Calculated properties

TlPt(SO4)2 (C2/m) | r2SCAN | electric field gradient V_zz at Tl -7.85 ×10²¹ V/m² | EFG asymmetry parameter η at the Tl site 0.25 | electric field gradient V_zz at S -3.64 ×10²¹ V/m² | EFG asymmetry parameter η at the S site 0.38 | magnitude of the S quadrupole coupling constant 6.12 MHz | max. NQR freq. (S) 3.13 MHz
YCrF₅ (P2₁/c, no. 14) | r2SCAN+U | bulk modulus B_0 26 GPa
Ta₂S (P4/nmm, no. 129) | r2SCAN+rVV10 | color coordinate L* 77 | CIELAB red-green coordinate a* 3 | colour coordinate b* 6 | CIELAB chroma C* 7
Na₂GaRhO₄ (P2/m, no. 10) | r2SCAN | number of electrons in occupied 2p states per O atom 5.0 | barycentre of the filled part of the O 2p band referenced to the valence band edge E_v -3.89 eV